Computed values

WTi2ZrC4 [R3m, rhombohedral]
functional: MACE-MPA-0 (machine-learned potential)
Hill-averaged shear modulus G_H: 178.2 GPa
E_VRH: 442.3 GPa
elastic constant C11: 502.4 GPa
elastic constant C12: 153.2 GPa
elastic constant C13: 192.4 GPa
elastic constant C33: 485.3 GPa